transition-state theory on r2SCAN+rVV10 predicts that a single Mn adatom on Mo(110) under 3% of biaxial tension (remark: not checked against measurements) has an adatom hop rate per path along the easy diffusion direction at 25 °C of 5.9e+07 s⁻¹, an adatom hop rate per path along the easy diffusion direction at 100 °C of 4.9e+08 s⁻¹, an adatom hop rate per path along the easy diffusion direction at 250 °C of 5.4e+09 s⁻¹ and an adatom hop rate per path along the easy diffusion direction at 400 °C of 2.1e+10 s⁻¹.
HSE06 on r2SCAN geometries gives an O atom (neighbours Zn at 1.91 Å (which has 4 O), Zn at 1.99 Å (4 O), Zn at 2.02 Å (5 O), Zn at 2.03 Å (4 O); 3.3 Å from the defect) at an O vacancy (charge 0; the missing O was bonded to 2 Ga and 1 Zn; nearest metals Ga at 1.3 Å, Ga at 1.5 Å, Zn at 2.6 Å, Zn at 3.1 Å and Zn at 3.1 Å) in amorphous oxide of Ga and Zn in the atomic ratio 1:5 (remark: such values missed their lab check; a learned potential made the glass) a ¹⁷O quadrupolar coupling constant C_Q of -1.81 MHz and an asymmetry ηQ of the quadrupole coupling tensor of 0.80.
HISS gives a Si atom occupying a Hf lattice site paired with a H interstitial defect (Si_Hf–H_i) in monoclinic HfO2 in P2_1/c, No. 14 (total magnetic moment 0 μB for q = +1 and 1 μB for q = 0) (remark: one charge is never the lowest (negative U); one vibration describes it poorly; other motions may carry the capture; the host also self-traps holes; from an extrapolated curve; such barriers missed their lab check, and real ones can be far lower) a ΔEb for h⁺ capture (Marcus), initial charge state 0 of 0.42 eV.
rev-vdW-DF2 gives Si2Cl6* → SiCl2SiCl3* + Cl* on Si-terminated C54-TiSi2(111) with preadsorbed CH3CH(CH3)O at 3.7 nm⁻² (slab cell with a surface area of 1.36 nm²) (remark: this method missed its lab check on clean surfaces' barriers; the surface itself rearranges; the barrier may be too low, as DFT didn't follow the whole path) an Ea from the adsorbed reactant of 0.83 eV and a transition-state level on the energy profile, with the gas-phase reactant as zero of 0.26 eV.
RPBE//rev-vdW-DF2 predicts that CH3CH2I adsorbed on Ru(0001) precovered with p-cymene at 0.6 molecules per nm² (1.59 nm² cell, cymene: p-cymene) (remark: the same calculation in rev-vdW-DF2 missed its lab check on clean surfaces; the clean surface's cell may differ in width) has a change in adsorption energy relative to the clean surface (positive = weaker binding) of 0.16 eV.
r2SCAN gives a (111) slab of cubic TaN in Fm-3m, No. 225 (17.8 Å slab, cut between atomic planes 1.27 Å apart, with Ta outermost on one side and N on the other, reconstructed in a cell of 3.11 × 5.38 Å, on the side cut with Ta outermost, for the Ta atom 0.96 Å below the outermost atom) (remark: in r2SCAN the structure is unstable, or nearly so, even before it's strained; may depend on the slab's thickness; the slab may have begun to change phase, so it may depend on the thickness; the clean faces are a reconstruction, which may need heat to form; the slab has begun to turn into another phase) a net Bader charge of 1.11 e and a nearest Ta–N separation of 1.954 Å.
HISS gives the nitrogen-on-oxygen substitutional defect in amorphous indium-gallium-zinc oxide (In:Ga:Zn molar ratio of 1:1:4) (parent site O, CN = 3: Ga (1.83 Å), Zn (1.98 Å), In (2.05 Å)) (remark: a learned potential made the glass; not checked against measurements, and a related check on crystals missed; a single hole may be bound too weakly; one site in one model; includes a lasting rearrangement of the glass) a (+/0) defect level below the bottom of the conduction band of 0.70 eV and a (+/0) defect level above the top of the valence band of 2.44 eV.
RPBE//rev-vdW-DF2 predicts that the F-transfer step from adsorbed ZnF2 to the Pt(111) surface, ZnF2* → ZnF* + F* has an Ea from the adsorbed reactant of 0.25 eV and a transition-state level on the energy profile, with the gas-phase reactant as zero of -0.17 eV.
PBEsol predicts that B on Ge's site next to S on Ge's site in diamond-cubic Ge in Fd-3m (at the measured lattice, charge +1, C3v symmetry, local vibrational mode: the 2nd highest of 2) has a harmonic wavenumber for a supercell of 64 lattice sites with single-k-point sampling of 299 1/cm.
r2SCAN predicts that a regular Si-Si bond with added N near the interface of SiO2 on Si0.5Ge0.5(001) strained to Si (1.6 Å from interface 1 on the Si0.5Ge0.5 side) (remark: one site in one model; a metastable level in HSE06; the defect moves or rebonds away from this site; its rebonding leaves an atom further out short of a bond; the same calculation in HSE06 missed its lab check) has a +1/0 trap level above the Si0.5Ge0.5 valence band edge of 0.39 eV.
r2SCAN+rVV10 gives the band of the bend of OH bonded to two Al (the 3rd highest in wavenumber of 3 such; one mode per cell) at the reacting site after the step O-H* + O-Hf(OH)3* → (O)2Hf(OH)2* + H2O (earlier: HfCl4 binds at O-H and loses Cl as HCl, then H2O replaces the grafted group's Cl with OH, releasing HCl (three times)) on OH-terminated α-Al2O3(0001) with 15.3 bridging OH nm⁻² (1.4 nm² per periodic cell) (remark: not checked against measurements; the product may have lower forms; less sure, as it couples to atoms that were held) a surface-normal component of the infrared intensity per cell of 15 km/mol.
r2SCAN gives V_O + S near the interface of amorphous Al2O3 on beta-Ga2O3(-201) (site 1.1 Å deep in the β-Ga2O3 layer from interface 1) (remark: one site in one model; not checked against measurements) a passivation reaction energy (negative if exothermic) exchanging atoms with orthorhombic S8 (Fermi level at mid-gap of β-Ga2O3) of 0.23 eV and a passivation reaction energy (negative if exothermic) from H2S, releasing H2 (Fermi level at mid-gap of β-Ga2O3) of 0.51 eV.